According to harmonic transition-state theory on RPBE//rev-vdW-DF2, the reaction Ru(C2H5)Cp(CO)2* → Ru(C2H4)Cp(CO)2* + H* on Ru(0001) (remark: a ligand is bound by another atom than usual; an adsorbate's ring lies on the surface, and has nearly left its metal) has a log10 of the reverse reaction rate per site in s⁻¹ at unit coverages and 300 °C of -4.8. At the ωB97M-V/C-PCM//B3LYP-D4 level, Si-N bond breaking in silicon oxynitride (modeled by the cluster Si(OSiH3)(NH2)2-NHSiH3) by H2O with assistance from NH3 in aqueous solution (extra explicit waters: 3, etchant: 1 M, mechanism: associative) (remark: this method missed its lab check; the change with temperature is unreliable; probably overstates the barrier, as another protonated group would leave first; ωB97M-V's Si-N barriers are far below those from measured etch rates) shows a log10 of the Eyring rate constant per bond (s⁻¹) at 80 °C and 1 M etchant of 2.0. At the HSE06 on r2SCAN+rVV10 geometries level, vacancy-compensated Zn-doped Pca2₁ Hf0.5Zr0.5O2, Zn on 3.12% of cation sites and vacancies on 1.56% of O sites ((001) film, -2% biaxial strain, Zr16Hf15ZnO63 SQS cell, homogeneous polarization switching via Pbcm with O crossing the cation planes) shows a theoretical bandgap energy (at the transition state) of 4.98 eV. According to ωB97X-D3(BJ), the product complex of the gas-phase oxygen transfer NbHCp2 + N2O → NbH(O)Cp2 + N2 (spin triplet) has a r_N–O (bond cleaved in the reaction) of 3.33 angstrom, a Mayer bond order (MBO) of the N–O bond cleaved during the reaction of 0.00, a d(Nb–O) for the bond formed by the reaction of 2.01 angstrom and a Nb-O Mayer bond order (bond formed by the reaction) of 0.95.